DFT results

At the PBEsol level, SiCO₄ [C2, monoclinic] (at 2.5 GPa) shows a cell parameter a of 8.580 Å, a cell parameter along the b axis of 5.029 Å, a c-axis length of 6.839 Å, a crystallographic density D_x of 2.345 g/cm^3, a mean nearest-neighbour (NN) spacing of 1.406 Å and a shortest O nearest-neighbour distance of 1.208 Å. At the PBE level, Zr₂GeSiO₈ [I4̄, tetragonal] ((100) biaxial strain, ε = -1%) shows a reciprocal of the direction-averaged inverse hole effective mass of 1.465 m_0, a strain-induced change in total energy of 2.447 meV atom⁻¹ and an average of the two in-plane principal stresses (tension taken as positive) of -3.509 GPa. According to r2SCAN, IrAl₃ [R3̄m, rhombohedral] has a density of states N(E) averaged over approximately E_F ± 0.2 eV of 0.371 states/eV per atom and a mean Fermi velocity ⟨v_F⟩ of 6.728 10⁵ m/s. According to rSCAN, NbP [P-6m2] has a ΔH_f of -1.13 eV/atom. According to PET-OMat-S (machine-learned potential), TiIrAl [P3m1, trigonal] (remark: without LO-TO splitting) has a highest optical phonon frequency at Γ of 335 cm⁻¹. According to PBEsol, Ba₃P [P6₃/mcm, hexagonal] (at 4 GPa) has a lowest optical phonon frequency at Γ (imaginary shown as negative) of -37.55 cm⁻¹. According to PBEsol, ordered CuGa₁.₅Al₁.₅ [P4̄m2, tetragonal] has a crystallographic density D_x of 5.771 g/cm^3, a mean nearest-neighbour (NN) spacing of 2.748 Å, a cell parameter a of 3.887 Å, a c-axis length of 7.946 Å and an average Cu-site bond length (12 nearest neighbors) of 2.769 Å. According to PBE, MgCd₂GeO₄ [P3m1, trigonal] has a density of states N(E) averaged over approximately E_F ± 0.2 eV of 0.113 states/eV per atom.